formula; case; method; remark; Bader charge of the reacting O atom at the transition state [e]; Bader charge of the reacting B atom at the transition state [e]; Bader charge of the reacting N atom at the transition state [e]
α-cristobalite SiO2(101) with 4.9 single silanols per nm²; "reaction O-BH2* + NH3 → O-BH(NH2)* + H2 (co-reactant's ligand exchange; following O-H* + BH3 → O-BH2* + H2; the grafted B is bonded to one O of the surface), 1.63 nm² cell"; r2SCAN+rVV10; charges from the smooth valence density; -1.51; 2.12; -1.54